Computed values

At the r²SCAN level, UIr2Ge2 (space group P4/nmm, tetragonal) shows a mean Bader charge (U) of 1.72 e, a mean Bader charge (Ir) of -1.16 e and a mean Bader charge (Ge) of 0.30 e.
At the r²SCAN+rVV10 level, C20H18Fe3N4O18 (space group P-1, triclinic) shows a mean Bader charge (N) of -0.84 e, a mean Bader charge (H) of 0.50 e, a mean Bader charge (Fe) of 1.59 e, a mean Bader charge (C) of 0.62 e and a mean Bader charge (O) of -1.27 e.
According to r²SCAN+rVV10, C5H4Br2CuN (space group P2_1/c, monoclinic) has a mean Bader charge (N) of -1.31 e, a mean Bader charge (H) of 0.10 e, a mean Bader charge (Cu) of 0.56 e, a mean Bader charge (C) of 0.19 e and a mean Bader charge (Br) of -0.31 e.
According to r²SCAN+rVV10, C8H6CdClN3O3S (space group P21) has a mean Bader charge (Cl) of -0.66 e.
At the r²SCAN level, ScHfB4 (space group Immm) shows a mean Bader charge (Sc) of 1.57 e, a mean Bader charge (Hf) of 1.71 e and a mean Bader charge (B) of -0.82 e.
At the r²SCAN level, Ba2Ag2In (space group C2/m, monoclinic) shows a mean Bader charge (Ba) of 1.14 e, a mean Bader charge (Ag) of -0.94 e and a mean Bader charge (In) of -0.40 e.
According to r²SCAN, LiBaGaN2 (space group C2/m, monoclinic) has a mean Bader charge (Li) of 0.85 e, a mean Bader charge (Ba) of 1.34 e, a mean Bader charge (Ga) of 1.41 e and a mean Bader charge (N) of -1.80 e.
According to r²SCAN+rVV10, Mg2MnTe3 (space group Cc, monoclinic) has a mean Bader charge (Mg) of 1.60 e, a mean Bader charge (Mn) of 0.99 e and a mean Bader charge (Te) of -1.40 e.
According to r²SCAN+rVV10, AgNb2Se2S4 (space group C2/m, monoclinic) has a mean Bader charge (Ag) of 0.37 e, a mean Bader charge (Nb) of 1.85 e, a mean Bader charge (Se) of -0.52 e and a mean Bader charge (S) of -0.76 e.
At the r²SCAN+U level, FeO (space group C2/m, monoclinic) shows a mean Bader charge (Fe) of 1.42 e and a mean Bader charge (O) of -1.42 e.
At the r²SCAN level, Y3Ru3Zn (space group Cmcm, orthorhombic) shows a mean Bader charge (Y) of 1.57 e, a mean Bader charge (Ru) of -1.48 e and a mean Bader charge (Zn) of -0.28 e.
According to r²SCAN, Ta4CoAl (space group P4/mcc) has a mean Bader charge (Ta) of 0.50 e and a mean Bader charge (Co) of -1.47 e.